DFT results

Task: estimate the rev-vdW-DF2 result for the reaction CHCHCHCHC* → CHCCHCHC* + H* on Ru(10-11) (remark: the saddle is mainly another motion than the bond's breaking).
Answer: C-H distance in the transition state (breaking bond) 1.25 Å, magnitude of the transition state's imaginary frequency (rigid slab) 58 cm-1, net Bader charge on the adsorbate in the transition state -1.05 e and zero-point correction to the forward barrier -0.08 eV

Task: estimate the r2SCAN meta-GGA result for F_O in amorphous In-Ga-Zn-O (In:Ga:Zn = 2:1:1) (charge +1, as a fluoride ion, with F bonded to Ga at 1.99 Å, Ga at 2.05 Å, In at 2.22 Å) (remark: a learned potential made the glass).
Answer: highest harmonic wavenumber of the defect's atoms, with the host held 386 cm-1 and Bader charge of that F -0.80 e